PtAg2Au [P4/mmm]
functional: RPA@r2SCAN
remark: doubtful: the cell and its end members may not have kept one structure
energy of mixing from PtAg3 and PtAu3 in the Pm-3m structure: -32.62 meV/atom